Calculated properties

K3TlLa2O6 [C2/m] was studied in r²SCAN, where its K 3p PDOS per atom integrated over occupied states equals 6.0, its barycentre of the filled part of the K 3p band referenced to the valence band edge Ev equals -12.18 eV, its Tl 6s PDOS per atom integrated over occupied states equals 0.9, its barycentre of the filled part of the Tl 6s band referenced to the valence band edge Ev equals -4.73 eV, its Tl 6p PDOS per atom integrated over occupied states equals 0.7 and its barycentre of the filled part of the Tl 6p band referenced to the valence band edge Ev equals -1.96 eV.
Within r²SCAN, LaAuAl4 [Cmcm] is found to have a La 5d PDOS per atom integrated over occupied states of 2.6, an occupied La 5d band centre relative to EF of -2.61 eV, a La 4f PDOS per atom integrated over occupied states of 0.2, an occupied La 4f band centre relative to EF of -1.52 eV, an Au 5d PDOS per atom integrated over occupied states of 9.5 and an occupied Au 5d band centre relative to EF of -6.54 eV.
Within r²SCAN, La2Pd5Sn3 [Ibam] is found to have a Sn 5s PDOS per atom integrated over occupied states of 1.4, an occupied Sn 5s band centre relative to EF of -7.88 eV, a Sn 5p PDOS per atom integrated over occupied states of 2.7 and an occupied Sn 5p band centre relative to EF of -3.03 eV.
HoCu3Mn4O12 [Im-3] was studied in r²SCAN+U, where its Ho 5d PDOS per atom integrated over occupied states equals 1.1, its occupied Ho 5d band centre relative to EF equals -4.42 eV, its Cu 3d PDOS per atom integrated over occupied states equals 9.2, its occupied Cu 3d band centre relative to EF equals -4.31 eV, its Mn 3d PDOS per atom integrated over occupied states equals 4.8 and its occupied Mn 3d band centre relative to EF equals -5.05 eV.